Relaxed structures from a DFT study of interstitial Ti in GaN (P63mc)

They can include metastable forms, forms that only their symmetry keeps from distorting, and reference structures, such as a clean host or a free molecule. Many lattices were held, and may come from another functional. Learned potentials proposed many of the starting structures, and made any amorphous part.

A supercell with the defect (78 Ga, 78 N and 1 Ti atoms, charge +4), relaxed in r2SCAN:
157
Lattice="11.1438 -2.7574 5.1846 -1.592 -8.2721 10.3692 6.3679 -5.5148 -10.3692" pbc="T T T"
N 8.086 -6.406 -8.511
Ga 6.334 -7.377 -7.788
N 6.383 -7.338 -5.857
N 12.728 -7.35 -5.828
N 4.769 -4.604 -5.832
N 9.551 -7.368 -5.745
Ga 6.354 -9.183 -5.201
Ga 4.77 -6.438 -5.188
Ga 7.947 -6.444 -5.147
Ga 11.163 -6.443 -5.14
N 6.347 -9.165 -3.253
N 15.938 -9.186 -3.252
N 6.38 -3.734 -3.264
N 9.571 -9.193 -3.216
N 12.745 -9.188 -3.23
N 4.772 -6.428 -3.24
N 7.962 -6.448 -3.221
N 11.149 -6.434 -3.212
N 3.179 -3.684 -3.223
Ga 4.77 -10.094 -2.599
Ga 11.164 -10.102 -2.58
Ga 14.33 -10.115 -2.594
Ga 7.943 -10.04 -2.649
Ga 9.56 -7.352 -2.584
Ga 12.739 -7.355 -2.582
Ga 15.89 -7.358 -2.591
Ga 6.354 -7.338 -2.588
Ga 4.774 -4.603 -2.593
Ga 7.975 -4.624 -2.58
N 7.949 -9.981 -0.686
N 6.364 -12.868 -0.632
N 4.776 -10.104 -0.641
N 11.137 -10.133 -0.63
N 14.33 -10.114 -0.646
N 12.736 -7.363 -0.635
N 3.185 -7.346 -0.638
N 6.354 -7.322 -0.639
N 9.558 -7.343 -0.64
N 4.762 -4.565 -0.639
N 7.964 -4.609 -0.64
N 11.142 -4.596 -0.628
N 3.165 -1.752 -0.577
Ga 7.89 -11.746 -0.208
Ga 1.379 -0.966 -0.209
Ga 11.154 -11.952 0.024
Ga 4.733 -11.924 0.001
Ga 14.324 -11.947 -0.006
Ga 3.183 -9.178 0.012
Ga 9.586 -9.156 -0.004
Ga 12.744 -9.198 0.002
Ga 6.325 -9.136 0.001
Ga 14.321 -6.453 -0.003
Ga 4.762 -6.42 0.004
Ga 7.964 -6.438 0
Ga 11.149 -6.438 -0.009
Ga 3.181 -3.678 0.022
Ga 6.379 -3.713 -0.001
Ti 8.169 -13.908 1.048
N 7.997 -12.079 1.862
N 14.33 -11.942 1.945
N 6.373 -9.222 1.95
N 9.558 -9.218 1.942
N 11.135 -6.459 1.943
N 7.955 -6.44 1.949
N 6.343 -3.667 1.942
N 9.514 -3.666 1.936
N 9.491 -14.673 2.032
N 4.759 -11.942 1.953
N 11.186 -11.928 1.966
N 3.184 -9.194 1.97
N 12.747 -9.185 1.952
N 4.775 -6.453 1.958
N 1.599 -6.448 1.964
N 3.183 -3.725 1.964
Ga 11.071 -4.626 2.521
Ga 12.775 -12.863 2.611
Ga 4.763 -10.095 2.609
Ga 7.972 -10.087 2.579
Ga 11.175 -10.079 2.608
Ga 14.333 -10.108 2.593
Ga 3.185 -7.361 2.612
Ga 6.372 -7.358 2.586
Ga 9.538 -7.363 2.587
Ga 12.727 -7.361 2.595
Ga 1.573 -4.632 2.604
Ga 4.791 -4.634 2.604
Ga 7.941 -4.603 2.583
Ga 6.402 -1.862 2.605
Ga 6.274 -12.82 2.664
Ga 9.706 -12.749 2.773
Ga 3.156 -2.03 2.767
N 14.318 -15.624 4.541
N 7.973 -10.146 4.508
N 6.37 -7.36 4.532
N 9.535 -7.378 4.536
N 11.025 -4.656 4.488
N 4.771 -4.603 4.549
N 7.926 -4.602 4.533
N 6.381 -12.881 4.553
N 9.57 -12.855 4.633
N 12.741 -12.864 4.557
N 1.601 -10.11 4.597
N 4.78 -10.119 4.575
N 11.157 -10.108 4.554
N 3.184 -7.362 4.59
N 12.742 -7.331 4.551
N 1.588 -4.59 4.554
Ga 6.398 -9.19 5.147
Ga 12.727 -14.696 5.194
Ga 4.76 -11.973 5.173
Ga 7.955 -11.944 5.228
Ga 11.189 -11.925 5.247
Ga 3.194 -9.197 5.197
Ga 9.558 -9.206 5.184
Ga 12.747 -9.186 5.194
Ga 11.117 -6.484 5.176
Ga 1.58 -6.428 5.176
Ga 4.794 -6.439 5.179
Ga 7.955 -6.438 5.177
Ga 3.188 -3.718 5.225
Ga 6.354 -3.68 5.193
Ga 9.48 -3.67 5.172
N 12.731 -14.7 7.144
N 6.433 -9.178 7.09
N 9.572 -9.19 7.13
N 4.789 -6.429 7.145
N 7.964 -6.43 7.129
N 11.159 -6.429 7.125
N 7.96 -11.95 7.156
N 11.156 -11.95 7.18
N 1.564 -6.403 7.155
N 3.209 -9.203 7.298
Ga 4.939 -10.198 7.648
Ga 1.513 -10.139 7.688
Ga -0.035 -7.337 7.733
Ga 3.175 -7.266 7.69
Ga 9.557 -12.87 7.792
Ga 12.744 -12.87 7.807
Ga 8 -10.108 7.784
Ga 11.149 -10.109 7.79
Ga 6.384 -7.354 7.771
Ga 9.546 -7.354 7.769
Ga 3.337 -9.279 9.541
N 4.919 -10.19 9.63
N 7.98 -10.105 9.729
N 11.144 -10.104 9.746
N 6.346 -7.36 9.725
N 9.546 -7.347 9.718
N 3.102 -7.378 9.793
Ga 7.953 -11.945 10.355
Ga 11.127 -11.942 10.353
Ga 6.41 -9.185 10.371
Ga 9.554 -9.179 10.366
N 11.099 -11.943 12.335
N 6.345 -9.181 12.316
N 9.531 -9.179 12.325
Ga 7.945 -10.11 12.955
